Within DFT (PBE), InBSb2 (#115) is found to have a lowest optical phonon frequency at Γ (imaginary shown as negative) of 41.94 cm^-1. Within HSE06@PBE, ZrSi5N8 (#82) is found to have a calculated E_g (direct) of 4.926 eV. ordered Hf0.75Zr0.25O2 (#1) (shear strain of +1.5% between the [010] and [001] directions) was studied in SevenNet-0 (machine-learned potential), where its strain energy equals 0.704 meV atom⁻¹ and its τ_shear equals 1.277 GPa. Within DFT (PBE), ordered Hf0.5Zr0.5 (#187) (at 4.5 GPa) is found to have a calculated band gap of 0.00 eV. Within DFT-LDA, CaPd2As2 (#139) is found to have an average DOS within approximately ±0.2 eV of the Fermi level of 0.360 states/eV per atom. 3C-SiC was studied in PET-MAD-S 1.6 (machine-learned potential), where its relative energy E_rel (reference: R3m structure) equals -4.25 meV atom⁻¹. Zr2N2O (P21/m) was studied in DFT (PBE), where its smallest first-neighbour distance of zirconium equals 2.020 Å and its largest Zr–ligand distance in the first coordination shell equals 2.349 Å. Within DFT (PBEsol), YScN2 (#123) (-1.5% strain applied along the [100] axis) (remark: without LO-TO splitting) is found to have a top zone-centre optical mode of 524 cm^-1. TiNbO4 (#29) was studied in DFT (PBE), where its cell parameter a equals 9.427 Å, its unit cell dimension b equals 5.328 Å, its c equals 5.625 Å, its D_calc equals 4.814 g cm⁻³, its mean NN distance equals 1.941 Å and its smallest first-neighbour distance of titanium equals 1.923 Å. ordered NbAs0.25P0.75 (#25) was studied in DFT (PBE), where its calculated band gap equals 0.00 eV. TiVO4 (Cmmm) (+1.6% biaxial strain in the (100) plane) was studied in PBE+U, where its magnetization M equals 0.17 μB/atom. PtS2 (#205) was studied in GFN1-xTB (tight binding), where its average DOS within approximately ±0.4 eV of the Fermi level equals 0.543 states/eV per atom and its energy relative to the 1T phase equals -173.6 meV atom⁻¹. Within GW (G₀W₀@PBE), GaN (-0.5% strain applied along the [0001] axis) is found to have a calculated band gap of 3.14 eV. As measured, unstrained GaN (wurtzite, P63mc) has a band gap of 3.5 eV (300 K). Within DFT (PBEsol), Si4C3Ge (#8) (-3% strain applied along the [100] axis) (remark: doubtful) is found to have a strain energy of 10.49 meV atom⁻¹. Within SevenNet-0 (machine-learned potential), Na2Li2OSe (#160) is found to have a lowest optical phonon frequency at Γ (imaginary shown as negative) of -148.4 cm^-1. ordered ZnSe0.5Te0.5 (#166) was studied in PET-MAD-S 1.6 (machine-learned potential), where its elastic tensor component C44 equals 34.82 GPa, its isotropic Poisson ratio (VRH) equals 0.286, its polycrystalline longitudinal sound velocity equals 4.131 km/s, its transverse sound velocity v_t of the polycrystalline aggregate equals 2.263 km/s and its elastic Debye temperature θ_D equals 272.0 K. KTiHf2O6 (C2/m) was studied in MACE-MPA-0 (machine-learned potential), where its volume per atom equals 15.3 Å³/atom. BaSrFeH6 (#216) was studied in HSE06 hybrid DFT, where its calculated E_g (direct) equals 3.389 eV. Within LDA (VWN), double perovskite Rb2AgSbCl6 is found to have a hole conductivity effective mass (directional harmonic mean) of 0.377 m₀. CuIn3 (#139) was studied in optB88-vdW, where its volume per atom equals 22.9 Å³/atom. Within revPBE+D3(BJ), vacancy-ordered double perovskite Rb2TeCl6 is found to have a static dielectric constant of 7.7. Mg2TiSnO6 (#146) was studied in DFT (PBE), where its volume per atom equals 11.3 Å³/atom. Within r2SCAN+D3(BJ), SiH (#164) is found to have a lowest optical phonon frequency at Γ (imaginary shown as negative) of 398.3 cm^-1. Within DFT (PBEsol), Na2TaNbO6 (P4/mmm) (-1.5% uniaxial strain along [100]) is found to have a strain energy of 4.143 meV atom⁻¹ and a tension-positive uniaxial stress of -7.060 GPa.